DFT results

According to HSE06 ΔSCF on r²SCAN+rVV10 geometries, an O atom (in OH; bonded to H, and to Si of the surface; accepting an H bond from O, donating an H bond to O) of reacted H2O (split into OH (on Si) and H (on O)) on dried amorphous SiO2 substrate with exposed, strained silicon sites and 1.4 × 10¹⁴ free OH groups per cm² (at a coverage of 0.69/nm²) (remark: its lab check passed, but had no case like this; one small patch, and a learned potential made the glass; the surface is metastable, as it has a lower form; other products may be lower) has an O 1s core ionization energy (relative to the vacuum level of the surface with no adsorbate, calibrated using one experimental peak) of 538.86 eV and an O 1s core-level shift with respect to the substrate line of 0.70 eV.

At the r²SCAN level, vacant O site near the boundary between non-crystalline Al2O3 and non-crystalline SiO2 (at a depth of 2.6 Å in amorphous Al2O3 from interface 1, 3-fold coordinated by Al) (remark: one site in one model; the same calculation in HSE06 missed its lab check) shows a +1/0 trap level above the valence band edge of amorphous Al2O3 of 3.11 eV.

At the HSE06 ΔSCF on r²SCAN geometries level, Cl on O's site next to Cl on O's site in α-Al2O3 (space group R-3c) (charge +2, atom: Al with 4 O at 1.79 to 1.94 Å and 2 Cl at 2.27 to 2.29 Å, 2.3 Å from the defect) (remark: such values missed their lab check, which had only other elements) shows an Al 2p BE shift vs. pristine crystal of 0.65 eV.

According to PBEsol, hcp Ru (10-11)[1-210] symmetric tilt grain boundary containing O (one segregated atom for every 0.66 nm² of boundary) (remark: the same calculation in r2SCAN missed its lab check) has an impurity segregation energy at the preferred site with respect to an interstitial position in bulk Ru (negative = exothermic) of -0.88 eV.

According to r²SCAN, an O atom (bonded to 1 In and 2 Ga; to 2 In and 2 Ga without the defect; 2.95 Å from the defect) at interstitial H (charge -1; as a hydroxyl; nearest metals In at 2.5 Å, Zn at 2.6 Å, Ga at 2.6 Å, In at 2.6 Å and In at 3.0 Å) in amorphous 2:1:1 indium-gallium-zinc oxide (remark: such values missed their lab check; a learned potential made the glass; it may ionize in a larger cell; metals trap two of the electrons, and in HSE06 such forms are almost never as stable as charge +1; includes a lasting rearrangement of the glass) has a ¹⁷O QCC (C_Q) of 3.04 MHz and a quadrupole asymmetry parameter η of 0.65.

According to rev-vdW-DF2 on r²SCAN+rVV10 geometries, one Sb atom on free-standing monolayer 1H-WSe2 with two neighbouring empty Se columns (remark: the same calculation in r2SCAN+rVV10 missed its lab check) has an E_bind at the most favourable binding site, free-atom reference, positive when bound of 3.26 eV, a penetration transition-state energy vs. free atom of -1.41 eV, an energy at the global minimum site vs. adatom on the pristine sheet of -2.96 eV and a saddle-point energy for permeation through the sheet, relative to an adatom on the pristine sheet of -1.11 eV.

According to ωB97M(2)//PBE0-D3(BJ), the gas-phase reaction SnMeCl3 → SnMeCl2 + Cl has a bond dissociation enthalpy (BDE) at 298 K of 373.0 kJ mol⁻¹.

According to transition-state theory on rev-vdW-DF2//r²SCAN+rVV10 (no better than guessing on published processes), the initial uptake of bis(ethylbenzene)molybdenum after the inhibitor butanal (100 Pa; a full layer wherever it stays) on bare Mo(110) as against amorphous SiO2 with 4.1 × 10¹⁴ OH/cm² (under 10 Pa of precursor) (remark: this method missed its lab check on sticking probabilities; first steps on ideal surfaces, not a film's selectivity; one patch of a glass that a learned potential made; the limits are for a further step that takes 1 s or no time; the slab has a lower form; this approach missed its lab check on selectivity; uptake on Mo(110) may be too high; uptake on SiO2 is rough) has a lower bound on the uptake rate on Mo(110) relative to that on SiO2 at 150 °C, as log10 of -27.7, a lower bound on the uptake rate on Mo(110) relative to that on SiO2 at 250 °C, as log10 of -22.4, a lower bound on the uptake rate on Mo(110) relative to that on SiO2 at 350 °C, as log10 of -18.9, an upper bound on log10 of the uptake-rate ratio, Mo(110) to SiO2, at 150 °C of -25.3, an upper bound on log10 of the uptake-rate ratio, Mo(110) to SiO2, at 250 °C of -17.9 and an upper bound on log10 of the uptake-rate ratio, Mo(110) to SiO2, at 350 °C of -12.8.

According to r²SCAN, wurtzite ZnO with Ca on 8.33% of the cation sites ((0001) film at -3% biaxial strain, one quasi-random Zn44Ca4O48 cell) (remark: not checked against measurements) has a static k value perpendicular to the c-axis at fixed strain of 8.30 and a static k value along c at fixed strain of 9.01.

At the r²SCAN+rVV10 level, CoCp(CO)2 adsorbed on bare Rh(111) (adsorbed without dissociation, 1.01/nm²) (remark: at best metastable, as a reacted form is lower in r2SCAN+rVV10) shows a shortest interfacial Co-Rh bond, adsorbate Co to substrate Rh of 2.63 angstrom, a shortest interfacial C-Rh bond, adsorbate C to substrate Rh of 1.91 angstrom, a largest Co-C bond length change upon adsorption of 0.242 angstrom, a largest C-O bond length change upon adsorption of 0.029 angstrom and a largest change in C-C bond length on adsorption of -0.014 angstrom.

At the HSE06 on r²SCAN geometries level, a Ga atom (bonded to 4 O at 1.82 to 1.89 Å) in amorphous GaZnO_x (Ga/Zn = 1/2) (no defects, quench #1) (remark: such values missed their lab check; a learned potential made the glass) shows a ⁷¹Ga quadrupolar coupling constant C_Q of 21.6 MHz.

At the r²SCAN level, an O atom (bonded to 2 In, 1 Ga and 1 Zn; 3.80 Å from the defect) at interstitial H (charge -1; as H on metal; nearest metals In at 1.7 Å, In at 2.1 Å, In at 3.1 Å, In at 3.5 Å and Ga at 4.0 Å) in amorphous 3:1:1 indium-gallium-zinc oxide (remark: such values missed their lab check; a learned potential made the glass; usually not the lowest form at this charge; includes a lasting rearrangement of the glass) shows a ¹⁷O QCC (C_Q) of -2.57 MHz and a quadrupole asymmetry parameter η of 0.53.

At the r²SCAN level, an V atom inserted into amorphous Ta4N5 (largest-void insertion with ionic relaxation, mean of the per-site values) (remark: a learned potential made the glass) shows a QTAIM charge of V at the equilibrium position of 1.36 e, a volume of the Bader basin of V at its resting site of 9.8 Å3, a local moment on the V atom at its resting site of 1.20 μ_B and an equilibrium distance between V and the closest atom of 1.98 angstrom.

At the ωB97M-V with measured sublimation enthalpies and rev-vdW-DF2's formation energy of the solid level, the reaction Ni(dmap)2(g) + 2 SiH4(g) → NiSi2(s) + 2 CH3CHCHN(CH3)CH3(g) + 3 H2(g) + 2 H2O(g) (dmap: 1-dimethylamino-2-propoxide) (remark: this method missed its lab check) shows an enthalpy of reaction at 298 K of -1.33 eV.

At the r²SCAN level, an O atom (bonded to 3 In and 1 Ga at 1.98 to 2.23 Å) in amorphous 1:2:1 indium-gallium-zinc oxide (no defects, quench #4) (remark: such values missed their lab check; a learned potential made the glass) shows a ¹⁷O QCC (C_Q) of 1.69 MHz and a quadrupole asymmetry parameter η of 0.40.

According to r²SCAN+rVV10, the reaction Si2H6(g) → Si2H5* + H* (dissociative adsorption) at neighbouring atoms of two dimers in one row (bare Si and bare Si) on Si(001)-(2×1) with all other surface sites capped by H (cell cross-section 2.36 nm² parallel to the surface) (remark: not checked against measurements) has an adsorption energy prior to reaction, negative for binding of -0.32 eV and a reaction energy relative to the separated reactants of -2.61 eV.

At the transition-state theory on rev-vdW-DF2//r²SCAN+rVV10 level, the reaction Hf(NMe2)4 → C8H23HfN4* + H* (by C-H scission; Hf(NMe2)4 = tetrakis(dimethylamido)hafnium) at a full inhibitor layer of benzenethiol (bound by PhSH → C6H5* + S* + ½ H2; 2.0 per nm²), less one molecule per cell, on clean (110) surface of tungsten (lateral cell area 1.48 nm², under 10 Pa of gas) (remark: not checked against measurements; with estimated vibrations) shows an Arrhenius parameter Ea for the rate constant from the adsorbed state at 250 °C of 0.50 eV, a lg(k/s⁻¹) for the reaction starting from the adsorbed state, 250 °C of 8.2, a common logarithm of the rate coefficient for the reverse process (per second) at 250 °C of 3.0 and a log10 of the reactive sticking probability at 250 °C of -1.9.

According to scalar-relativistic LDA, an isolated Ba⁰–Ta⁰ atom pair (lowest state found, E(AB) − E(A) − E(B)) (remark: not checked against measurements) has an interaction energy ΔE_int at 0.4 Å of 8580.1 eV, an interaction energy ΔE_int at 0.45 Å of 5924.2 eV, an interaction energy ΔE_int at 0.5 Å of 4234.1 eV, an interaction energy ΔE_int at 0.6 Å of 2315.7 eV, an interaction energy ΔE_int at 0.7 Å of 1322.8 eV and an interaction energy ΔE_int at 0.8 Å of 783.1 eV.

At the r²SCAN+rVV10 level, Rh_1 on clean GaAs(110) (allowing chemical reaction with the surface) (remark: this method missed its lab check; it reacts with the surface, and a lower structure may well be missing) shows an Eb = E_slab + E_atom − E_slab+atom of 4.51 eV.

At the r²SCAN level, Rh incorporated on the Ga sublattice in indium gallium zinc oxide (space group R3m) shows a nearest-neighbour Rh–O distance, charge state +2 of 1.92 angstrom, a Rh displacement from the ideal lattice site, charge state +2 of 0.01 angstrom, a nearest-neighbour Rh–O distance, charge state +1 of 1.94 angstrom, a Rh displacement from the ideal lattice site, charge state +1 of 0.08 angstrom, a nearest-neighbour Rh–O distance, charge state 0 of 2.02 angstrom and a Rh displacement from the ideal lattice site, charge state 0 of 0.01 angstrom.

According to optB88-vdW//rev-vdW-DF2, surface decomposition of CH3NH2* to CH2NH2* + H* on the Si termination of TaSi2(10-12) (remark: the same calculation in rev-vdW-DF2 missed its lab check) has an ETS − EIS, with the adsorbed reactant as initial state of 1.46 eV and a saddle-point energy with respect to the gaseous reactant of 0.42 eV.

According to ωB97M-V//ωB97X-D3(BJ), gaseous Rh(C2H4) (name: (ethylene)rhodium) (remark: spin-contaminated) has a negative-ion energy change on relaxing from the neutral's geometry of -0.01 eV.

According to HSE06 ΔSCF on r²SCAN+rVV10 geometries, a C atom (in C12H30HfN3; bonded to 2 H, N and C; one of 6 alike) of the adsorbed product of the step N-H* + Hf(NEt2)4 → N-Hf(NEt2)3* + HNEt2 on (0001) surface of β-Si3N4 with NH2 and NH coverages of 6.0 and 6.0 nm⁻² (at a coverage of 0.67/nm²) (remark: not checked against measurements; the product may have lower forms) has a core-level C 1s binding-energy shift (relative to C bonded to 2 H, N and C in gaseous Hf(NEt2)4) of -1.22 eV.

At the LDA level, V-doped t-ZrO2 (P42/nmc) with 12.5% of cation sites substituted and 3.12% of cation sites vacant for charge compensation (fully relaxed, single Zr27V4O64 SQS) (remark: not checked against measurements; the tetragonal cell is distorted, and is tetragonal only on average) shows a calculated band gap (counting any defect levels) of 2.05 eV.

At the r²SCAN + Boltzmann transport with a constant mean free path level, RhLaSi (space group P213) (r2SCAN-optimized geometry) (remark: this method missed its lab check) shows an apparent Hall density at T = 295 K based on the magnitude of the average RH of 0.592 ×10²² cm⁻³ and a ratio of Hall mobility to mean free path (in nm) at 295 K of 2.79 cm²/Vs.

At the r²SCAN + Landauer transport level, chlorine incorporated on the ruthenium sublattice at the Σ5 (210) symmetric tilt grain boundary about [001] in CsCl-type RuAl (number of solute atoms per unit GB area = 2.51 nm⁻²) (remark: this method missed its lab check on pure metals' clean boundaries; the solute changed the boundary's structure; may not be converged) shows a solute-induced increase in specific grain boundary resistance of -0.040 fΩ m², a RA of 1.77 fΩ m², a mean electron reflection probability of 70.3 % and a G/A (Landauer) of 0.3970 ×10¹⁵ S/m².

At the r²SCAN+rVV10 level, single Co atom on freestanding 1H-MoSe2 monolayer with two adjacent Se column vacancies (four Se atoms missing) (in its adsorbed configuration) shows a net Bader charge of Co of 0.19 e, a d_min(Co–Se) of 2.41 angstrom and a d_min(Co–Mo) of 2.44 angstrom.

According to HSE06 on r²SCAN geometries, an H atom (neighbours Ga at 1.68 Å (which has 4 O), Ga at 1.80 Å (4 O); nearest O at 2.34 and 2.43 Å) at an O vacancy holding one H (charge -1; as H on metal; the missing O was bonded to 4 Ga; nearest metals Ga at 1.7 Å, Ga at 2.0 Å, Ga at 2.2 Å, Ga at 2.2 Å and Ga at 3.3 Å) in amorphous InGaO_x (In/Ga = 1/2) (remark: such values missed their lab check, which had only other elements; a learned potential made the glass; it may ionize in a larger cell; metals trap two of the electrons, and in HSE06 such forms are almost never as stable as charge +1) has a C_Q (e²qQ/h) of ²H of -0.045 MHz and a quadrupole asymmetry parameter η of 0.84.

At the HSE06 level, C on O's site in monoclinic ZrO2 (space group P21/c) (charge +3, spin 1/2, on the O site with 3 Zr at a mean 2.09 Å, about C1 symmetry, nucleus: O with 1 C at 1.39 Å and 3 Zr at 2.21 to 2.65 Å, 1.39 Å from the atom with the most spin) shows a ¹⁷O isotropic hyperfine coupling constant of -10.5 MHz, a ¹⁷O anisotropic hfi parameter (A∥ − a)/2 of -15.0 MHz, a quadrupolar coupling constant χ of oxygen-17 of -7.78 MHz, a η of 0.66, a spin density integrated over the atom's Voronoi cell of 0.095 electrons and a l = 0 projected spin population in the atom's PAW sphere of 0.002 electrons.

At the RPBE//r²SCAN+rVV10 level, the reaction GeH4(g) → GeH3* + H* (dissociative adsorption) at the two atoms of one dimer (bare Si and bare Si) on clean Si(001)-(2×1) with a single substitutional Sn in the top layer, at the nearest equivalent site not directly bonded to the reaction site (cell cross-section 2.36 nm² parallel to the surface) (remark: r2SCAN+rVV10 missed its lab check on barriers) shows a surface reaction barrier from the adsorbed reactant, E_act of 0.36 eV, a relative energy of the transition state (zero = separated reactants) of 0.38 eV and a reverse reaction barrier of 2.12 eV.

According to rev-vdW-DF2, the dissociation of adsorbed SiH3SiH2 into adsorbed SiH3 and SiH2 on Si-terminated ZrSi2(021) (lattice parameters c < a < b) (remark: this method missed its lab check) has an ETS − EIS, with the adsorbed reactant as initial state of 0.48 eV.

According to r²SCAN on r²SCAN+rVV10 geometries, the reaction Si-O + H2O → Si-OH + H-O of one molecule with one Si-O bond in amorphous phase of HfSiO4 (for the bond with the lowest-energy transition state found) (remark: barely checked against measurements; a learned potential made the glass; probably about 0.2 eV too low, to judge by coupled cluster on molecules; the search is unsure in glasses with a metal; the attacked bond doesn't fully break; includes the molecule's move from another atom, where it may react more easily) has an E_act with respect to the molecule's most favorable state next to the bond of 1.36 eV.